First-principles data

Formula	Space group	Case	Theory	Remark	Result
PbGeBi$_2$	R3m, no. 160	-	PET-MAD-S 1.6 (machine-learned potential)	doubtful: it relaxed to a cell whose proportions differ from the given one's by over 8%	V/N 31.6 Å³ per atom
LaYTa$_2$O$_8$	P2, no. 3	-2% biaxial strain in the (010) plane	DFT (PBEsol)	-	calculated smallest direct gap 4.029 eV